Simulation summary

When Ag₃Sr₂Ba₃ (No. 63) is calculated with r²SCAN, the Ag–Ag nearest-neighbor distance is 2.91 Å, the d_NN(Sr–Ag) is 3.33 Å and the d_NN(Ba–Ag) is 3.58 Å.
When YCoGe3 (Cmmm) is calculated with r²SCAN, the d_NN(Co–Ge) is 2.26 Å and the d_NN(Y–Ge) is 3.05 Å.
When Al₃Ac₂Si (No. 25) is calculated with r²SCAN, the d_NN(Al–Si) is 2.50 Å, the Al–Al nearest-neighbor distance is 2.55 Å, the d_NN(Ac–Al) is 3.43 Å and the d_NN(Ac–Si) is 3.45 Å.
We ran r2SCAN+rVV10 on C₁₄H₁₂N₄PbS₂ (No. 7) and found that its d_NN(C–H) is 1.08 Å, its d_NN(C–N) is 1.18 Å, its C–C nearest-neighbor distance is 1.38 Å, its d_NN(C–S) is 1.62 Å and its d_NN(Pb–N) is 2.38 Å.
When Cu₂(NO₃)₄·5H₂O (No. 15) is calculated with r2SCAN+U+rVV10, the d_NN(H–O) is 0.97 Å, the d_NN(N–O) is 1.22 Å and the d_NN(Cu–O) is 1.96 Å.
When Ti2MnRh (Fm-3m) is calculated with r²SCAN, the d_NN(Ti–Mn) is 2.62 Å and the d_NN(Ti–Rh) is 2.62 Å.
When Ga₃Pd₃Sc (No. 148) is calculated with r²SCAN, the d_NN(Pd–Ga) is 2.53 Å and the d_NN(Sc–Pd) is 2.77 Å.
We ran r²SCAN on Rh₇Sr₃B₂ (No. 166) and found that its d_NN(Rh–B) is 2.17 Å, its Rh–Rh nearest-neighbor distance is 2.69 Å, its d_NN(Sr–Rh) is 3.12 Å and its Sr–Sr nearest-neighbor distance is 3.22 Å.
We ran r2SCAN+rVV10 on TlNp2Br6 (C2/m) and found that its d_NN(Np–Br) is 2.91 Å and its d_NN(Tl–Br) is 3.24 Å.
We ran r²SCAN on Zn₃Ag₂Ba (No. 63) and found that its Zn–Zn nearest-neighbor distance is 2.53 Å, its d_NN(Ag–Zn) is 2.64 Å and its d_NN(Ba–Zn) is 3.46 Å.
We ran r²SCAN on Li₇N₄H₅ (No. 33) and found that its d_NN(N–H) is 1.02 Å and its d_NN(Li–N) is 1.96 Å.
We ran r2SCAN+rVV10 on CeBaP₂ (No. 166) and found that its d_NN(Ce–P) is 2.88 Å and its d_NN(Ba–P) is 3.27 Å.
When CuY₃Ge₃ (No. 12) is calculated with r²SCAN, the d_NN(Cu–Ge) is 2.47 Å, the Ge–Ge nearest-neighbor distance is 2.67 Å and the d_NN(Y–Ge) is 2.93 Å.
When PaAuTlTe₄ (No. 11) is calculated with r2SCAN+rVV10, the d_NN(Au–Te) is 2.64 Å, the d_NN(Pa–Te) is 3.04 Å and the d_NN(Tl–Te) is 3.32 Å.
We ran r²SCAN on ZrCs₂Ge₂O₇ (No. 15) and found that its d_NN(Ge–O) is 1.74 Å, its d_NN(Zr–O) is 2.08 Å and its d_NN(Cs–O) is 3.06 Å.
We ran r²SCAN on Ag₂Mg₉Ca₃ (No. 71) and found that its d_NN(Mg–Ag) is 2.85 Å, its Mg–Mg nearest-neighbor distance is 2.97 Å, its d_NN(Ca–Ag) is 3.14 Å and its d_NN(Ca–Mg) is 3.36 Å.
We ran r²SCAN on AlGaMn (No. 131) and found that its d_NN(Mn–Al) is 2.52 Å and its d_NN(Mn–Ga) is 2.52 Å.
When Bi₂AlPd₈ (No. 12) is calculated with r²SCAN, the d_NN(Pd–Al) is 2.58 Å and the d_NN(Pd–Bi) is 2.73 Å.
When FeNa₄H₆ (No. 128) is calculated with r²SCAN, the d_NN(Fe–H) is 1.63 Å and the d_NN(Na–H) is 2.32 Å.
When Ga₂CdSeS₃ (No. 1) is calculated with r²SCAN, the d_NN(Ga–S) is 2.28 Å, the d_NN(Ga–Se) is 2.41 Å and the d_NN(Cd–S) is 2.54 Å.
When Ti2Ni2Sn (P42/mnm) is calculated with r²SCAN, the Ni–Ni nearest-neighbor distance is 2.45 Å, the d_NN(Ti–Ni) is 2.51 Å and the d_NN(Ni–Sn) is 2.68 Å.
We ran r²SCAN on Zn₅Ag₆Mg (No. 71) and found that its d_NN(Ag–Zn) is 2.70 Å and its d_NN(Mg–Ag) is 2.79 Å.
When CuSrSbOSe₂ (No. 11) is calculated with r²SCAN, the d_NN(Sb–O) is 1.95 Å, the d_NN(Cu–Se) is 2.48 Å and the d_NN(Sr–O) is 2.49 Å.
We ran r²SCAN on W₇V₅ (No. 12) and found that its V–V nearest-neighbor distance is 2.63 Å and its d_NN(V–W) is 2.65 Å.